{"formula": "bare W(110) surface", "case": "reaction Mo(NtBu)2(NMe2)2 → Mo(NtBu)2(NMe2)* + NMe2* (Mo(NtBu)2(NMe2)2 = bis(tert-butylimido)bis(dimethylamido)molybdenum) at a full inhibitor layer of aniline (bound by aniline → C6H6N* + ½ H2; 2.7 per nm²), 1.48 nm² surface unit cell, gas-phase pressure of 10 Pa", "xc": "transition-state theory on optB88-vdW//r²SCAN+rVV10", "remark": "not checked against measurements; with estimated vibrations", "log10 of the net rate per site in s⁻¹, ignoring competing reactions (150 °C)": -21.6, "log10 of the net rate per site in s⁻¹, ignoring competing reactions (250 °C)": -18.7, "log10 of the net rate per site in s⁻¹, ignoring competing reactions (350 °C)": -16.8}
{"formula": "amorphous HfO2 with 6.7 OH per nm²", "case": "reaction Hf(NMe2)4 → HfC8H24N4(H)* (in which the surface's O-H bond parts, with what it took from the surface in brackets; Hf(NMe2)4 = tetrakis(dimethylamido)hafnium) at a full inhibitor layer of butanoic acid (bound by nPrCOOH + OH* → C4H7O2* + H2O; 5.0 per nm²), less one molecule per cell,, 1.19 nm² cell, gas at 10 Pa", "xc": "transition-state theory on optB88-vdW//r²SCAN+rVV10", "remark": "not checked against measurements; a product has no bond to the surface, and might desorb; one patch of a glass that a learned potential made; the product can fall back, so it assumes a further step that takes 1 s; with estimated vibrations", "log10 of the net rate per site in s⁻¹, ignoring competing reactions (150 °C)": -17.8, "log10 of the net rate per site in s⁻¹, ignoring competing reactions (250 °C)": -18.3, "log10 of the net rate per site in s⁻¹, ignoring competing reactions (350 °C)": -18.7}
{"formula": "bare Ru(0001) surface", "case": "reaction Ru(tmm)(CO)3 → Ru(tmm)(CO)2* + CO* (Ru(tmm)(CO)3 = tricarbonyl(trimethylenemethane)ruthenium) at a full inhibitor layer of 1-octanethiol (bound by OctSH → C8H17S* + ½ H2; 5.7 per nm²), less one molecule per cell,, 1.57 nm² surface unit cell, gas-phase pressure of 10 Pa", "xc": "transition-state theory on optB88-vdW//r²SCAN+rVV10", "remark": "not checked against measurements; from a constrained structure, not a true saddle; the inhibitors move aside, over an unknown barrier; the reference layer relaxed to a lower form; the top may be a constrained point on the way into the layer; with estimated vibrations", "log10 of the net rate per site in s⁻¹, ignoring competing reactions (150 °C)": -11.5, "log10 of the net rate per site in s⁻¹, ignoring competing reactions (250 °C)": -9.7, "log10 of the net rate per site in s⁻¹, ignoring competing reactions (350 °C)": -8.4}
{"formula": "bare Cu(111) surface", "case": "reaction [CH3S]* + Ru(tmm)(CO)3 → [CH3S]Ru(tmm)(CO)2* + CO (Ru(tmm)(CO)3 = tricarbonyl(trimethylenemethane)ruthenium) at a full inhibitor layer of methanethiol (bound by MeSH → CH3S* + ½ H2; 6.1 per nm²), 1.48 nm² surface unit cell, gas-phase pressure of 10 Pa", "xc": "transition-state theory on optB88-vdW//r²SCAN+rVV10", "remark": "not checked against measurements; an unconfirmed saddle; with estimated vibrations", "log10 of the net rate per site in s⁻¹, ignoring competing reactions (150 °C)": -16.7, "log10 of the net rate per site in s⁻¹, ignoring competing reactions (250 °C)": -13.7, "log10 of the net rate per site in s⁻¹, ignoring competing reactions (350 °C)": -11.7}
{"formula": "TiN(111) + 1 ML O (next-layer N sites) + 1/3 ML H (on O)", "case": "reaction O-H* + Hf(NMe2)4 → O-Hf(NMe2)3* + HNMe2 (Hf(NMe2)4 = tetrakis(dimethylamido)hafnium) at a full inhibitor layer of 3-hexyne (bound by hexyne + H* → C6H11*; 3.1 per nm²), 1.62 nm² surface unit cell, gas-phase pressure of 10 Pa", "xc": "transition-state theory on r²SCAN+rVV10", "remark": "not checked against measurements; from a constrained structure, not a true saddle; the final products' energy is unknown; with estimated vibrations", "log10 of the net rate per site in s⁻¹, ignoring competing reactions (150 °C)": -63.8, "log10 of the net rate per site in s⁻¹, ignoring competing reactions (250 °C)": -52.7, "log10 of the net rate per site in s⁻¹, ignoring competing reactions (350 °C)": -45.1}
{"formula": "methylated a-SiO2 (SiOCH model) with 2.8 Si-CH3 and 1.4 OH per nm²", "case": "reaction O-H* + Ru(tmm)(CO)3 → O-Ru(CO)3(tmm·H)* (Ru(tmm)(CO)3 = tricarbonyl(trimethylenemethane)ruthenium) at a full inhibitor layer of (3-aminopropyl)triethoxysilane (bound by APTES + H* → SiC7H18NO2* + C2H6O; 0.7 per nm²), 1.45 nm² surface unit cell, gas-phase pressure of 10 Pa", "xc": "transition-state theory on ωB97M-V//r²SCAN+rVV10", "remark": "not checked against measurements; one patch of a glass that a learned potential made; the product can fall back, so it assumes a further step that takes 1 s; the slab may have a lower form; with estimated vibrations", "log10 of the net rate per site in s⁻¹, ignoring competing reactions (150 °C)": -14.0, "log10 of the net rate per site in s⁻¹, ignoring competing reactions (250 °C)": -12.4, "log10 of the net rate per site in s⁻¹, ignoring competing reactions (350 °C)": -12.6}